Computed values

Q: What does GW (G₀W₀@HSE06) give for CuCNTe (R3m)?
A: The computed lowest direct bandgap is 2.931 eV.

Q: What does r2SCAN+D4 give for Ga3AlPAs3 (Pmm2)?
A: The V/N is 22 Å^3/atom.

Q: What does HSE06 give for ordered TaW<sub>0.5</sub>Mo<sub>0.5</sub> (P4mm) (remark: without LO-TO splitting)?
A: The highest phonon wavenumber at q = 0 (without LO–TO splitting) is 257 cm-1.

Task: estimate the r²SCAN result for TaNbW2Mo8 (P-1) (+2.4% biaxial strain in the (100) plane).
Answer: V/N 16 Å^3/atom

Task: estimate the r²SCAN result for Y4Sc2WO12 (P1).
Answer: V/N 13 Å^3/atom

Q: What does r2SCANh give for ordered Cd<sub>0.75</sub>Hg<sub>0.25</sub>S<sub>0.25</sub>Te<sub>0.75</sub> (Pm) (at 3 gigapascals)?
A: The computed band gap is 1.1 eV.

Q: What does GGA-PBEsol give for Ga2Sc3N5 (C2/m)?
A: The static ε<sub>r</sub> is 75.

Q: What does MACE-MPA-0 (machine-learned potential) give for BaY<sub>2</sub>O<sub>4</sub> (Cmcm) (remark: without LO-TO splitting)?
A: The highest phonon wavenumber at q = 0 (without LO–TO splitting) is 565 cm-1.